Ga3Al4P7 (space group I-4m2) (on the lattice of Ga3Al4As7) was studied in r2SCAN, where its mean nearest-neighbour distance equals 2.455 Å and its average P-site bond length (4 nearest neighbors) equals 2.457 Å.

Within HISS, ordered Hf<sub>0.5</sub>Ti<sub>0.5</sub>SeTe (space group Pm) ((100) in-plane biaxial strain of +1.5%) (remark: doubtful) is found to have a computed minimum direct band gap of 0.377 eV.

K1 O8 (space group I4mm) was studied in HSE06, where its volume per atom equals 16.0 Å³/atom.

Ge2 Ti2 V1 Zr1 (space group P-4m2) was studied in TM, where its volume per atom equals 16.6 Å³/atom.

Within mBEEF, AlSe (space group Pnnm) is found to have a volume per atom of 26.9 Å³/atom.

Al1 As1 S1 Zn1 (space group R3m) (ε<sub>biax</sub> = -3.6% in the (0001) plane, all other strains zero) was studied in r2SCAN, where its computed band-gap energy equals 1.93 eV.

Within PBEsol, Ag4Cd2Si2SeS7 (space group Pm) is found to have a bulk modulus B<sub>0</sub> of 65 GPa.

Al1 C1 Ti1 Y2 (space group P4/mmm) was studied in PET-OMAD-S (machine-learned potential), where its formation energy per atom equals -0.44 eV atom⁻¹.

Within PBEsol, Cu1 Ge1 Rh2 (space group P4/mmm) is found to have a c<sub>13</sub> of 192.5 GPa, a c<sub>33</sub> of 294.3 GPa, a c<sub>44</sub> of 104.6 GPa, a Poisson's ratio (Voigt–Reuss–Hill average) of 0.357, an aggregate compressional wave velocity V<sub>P</sub> of 5.424 km/s and a polycrystalline transverse sound velocity of 2.556 km/s.

Within SOGGA, ordered Hg<sub>0.25</sub>Mg<sub>0.75</sub>Se<sub>0.75</sub>Te<sub>0.25</sub> (space group P3m1) (remark: without LO-TO splitting) is found to have a top zone-centre optical mode of 284 cm-1.

In3 Ir1 La1 (space group I4mm) was studied in PBEsol, where its formation energy per atom equals -0.39 eV atom⁻¹.

CsIrSe2 (space group P-3m1) was studied in r2SCAN, where its average electron effective mass equals 0.43 m_e.